## GeSi7 [R3m], +3% uniaxial strain along [0001], other dimensions held
PBEsol results
nearest-neighbor distance averaged over all atoms: 2.380 Å
d_min(Si–first shell): 2.375 Å
maximum distance from Si to its first-shell neighbors: 2.451 Å

## Ta₂O₅ (tantalum oxide) [Cmmm], +4.5% uniaxial strain along [100], other dimensions held
PBEsol results
nearest-neighbor distance averaged over all atoms: 1.969 Å
d_min(O–first shell): 1.930 Å
maximum distance from O to its first-shell neighbors: 2.187 Å

## Sn2GeSiO8 [I-4], +1.5% biaxial strain in the (100) plane, other dimensions held
PBEsol results
nearest-neighbor distance averaged over all atoms: 1.797 Å
d_min(Sn–first shell): 2.075 Å
maximum distance from Sn to its first-shell neighbors: 2.302 Å

## In₂Ga₂AlN₅ (indium gallium aluminum nitride) [R3m], +3% uniaxial strain along [11-20], other dimensions held
LDA results
nearest-neighbor distance averaged over all atoms: 2.135 Å
d_min(Ga–first shell): 2.082 Å
maximum distance from Ga to its first-shell neighbors: 2.205 Å

## ceria (CeO₂), +1.5% shear strain between [110] and [001]
PBE results
nearest-neighbor distance averaged over all atoms: 2.350 Å
d_min(Ce–first shell): 2.350 Å
maximum distance from Ce to its first-shell neighbors: 2.382 Å

## AlGaP₂ (aluminum gallium phosphide) [P-4m2], on the lattice of AlGaAs2
LDA results
nearest-neighbor distance averaged over all atoms: 2.432 Å
⟨d⟩ from the P site to its 4 NNs: 2.432 Å

## Al₆Te₃SeS₂, two-dimensional crystal
PBE results
nearest-neighbor distance averaged over all atoms: 2.481 Å
out-of-plane distance between the outermost atoms: 5.418 Å
a-axis lattice constant: 3.892 Å
b-axis lattice constant: 20.07 Å
⟨d⟩ from the Al site to its 4 NNs: 2.551 Å

## cubic WO₃, +2% uniaxial strain along [001], other dimensions held
PBEsol results
nearest-neighbor distance averaged over all atoms: 1.914 Å
d_min(W–first shell): 1.904 Å
maximum distance from W to its first-shell neighbors: 1.942 Å

## HfNbSe2Te2, sheet
PBEsol results
nearest-neighbor distance averaged over all atoms: 2.670 Å
out-of-plane distance between the outermost atoms: 3.470 Å
a-axis lattice constant: 3.636 Å
b-axis lattice constant: 6.313 Å
⟨d⟩ from the Nb site to its 6 NNs: 2.701 Å

## MnFeF₄ (manganese iron fluoride), two-dimensional crystal
PBEsol results
nearest-neighbor distance averaged over all atoms: 2.082 Å
out-of-plane distance between the outermost atoms: 1.977 Å
a-axis lattice constant: 3.187 Å
b-axis lattice constant: 5.612 Å
⟨d⟩ from the F site to its 3 NNs: 2.099 Å

## Ge₂SeTe [Pmn2₁], +3.38% shear strain between [001] and [010]
r2SCAN+rVV10 results
nearest-neighbor distance averaged over all atoms: 2.638 Å
maximum distance from Se to its first-shell neighbors: 2.608 Å

## Ba₂PbO₄ (barium lead oxide) [I4/mmm], on the lattice of Ba2HfO4
PBEsol results
nearest-neighbor distance averaged over all atoms: 2.244 Å
⟨d⟩ from the Pb site to its 6 NNs: 2.112 Å

## SbBa₃ [Fm-3m]
r2SCAN results
remark: doubtful
nearest-neighbor distance averaged over all atoms: 3.761 Å
a-axis lattice constant: 8.686 Å
⟨d⟩ from the Ba site to its 8 NNs: 3.761 Å

## Cs2PdCl4 [P4/mmm], on the lattice of Tl2PdCl4
PBE results
nearest-neighbor distance averaged over all atoms: 2.620 Å
⟨d⟩ from the Cs site to its 8 NNs: 3.356 Å

## ScVPSb [P63mc], +3.38% shear strain between [0001] and [11-20]
PBE results
nearest-neighbor distance averaged over all atoms: 2.496 Å
d_min(V–first shell): 2.364 Å
maximum distance from V to its first-shell neighbors: 2.403 Å

## V3B2 [P4/mbm], +3% shear strain between [001] and [100]
r2SCAN results
nearest-neighbor distance averaged over all atoms: 2.071 Å
d_min(B–first shell): 1.787 Å
maximum distance from B to its first-shell neighbors: 1.787 Å

## HfZrWC (hafnium zirconium tungsten carbide) [P-6m2], on the lattice of HfTiWC
r2SCAN results
nearest-neighbor distance averaged over all atoms: 2.368 Å
⟨d⟩ from the Zr site to its 12 NNs: 3.052 Å

## Hf4C3N [R-3m], +1% biaxial strain in the (0001) plane, other dimensions held
PBE results
nearest-neighbor distance averaged over all atoms: 2.300 Å
d_min(C–first shell): 2.275 Å
maximum distance from C to its first-shell neighbors: 2.369 Å

## zinc-blende GaSb, on the lattice of AlSb
r2SCAN results
nearest-neighbor distance averaged over all atoms: 2.675 Å
⟨d⟩ from the Ga site to its 4 NNs: 2.675 Å

## orthorhombic TiLa₂O₅, +2% biaxial strain in the (001) plane, other dimensions held
PBEsol results
nearest-neighbor distance averaged over all atoms: 2.072 Å
d_min(La–first shell): 2.366 Å
maximum distance from La to its first-shell neighbors: 2.585 Å

## TaNb5C6 [Pmm2], on the lattice of TaNb5N6
PBEsol results
nearest-neighbor distance averaged over all atoms: 2.215 Å
⟨d⟩ from the C site to its 6 NNs: 2.216 Å

## Ti₄C₃N [Pm-3m], +3% uniaxial strain along [001], other dimensions held
PBEsol results
nearest-neighbor distance averaged over all atoms: 2.135 Å
d_min(C–first shell): 2.135 Å
maximum distance from C to its first-shell neighbors: 2.199 Å

## intermetallic Mn₃Ni₆InGa₂ [P-3m1], +2.4% biaxial strain in the (0001) plane, other dimensions held
PBE results
nearest-neighbor distance averaged over all atoms: 2.498 Å
d_min(Mn–first shell): 2.474 Å
maximum distance from Mn to its first-shell neighbors: 3.021 Å

## K2NiF4-type ZrSr₂O₄, -2.4% uniaxial strain along [001], other dimensions held
PBEsol results
nearest-neighbor distance averaged over all atoms: 2.129 Å
d_min(Sr–first shell): 2.309 Å
maximum distance from Sr to its first-shell neighbors: 2.309 Å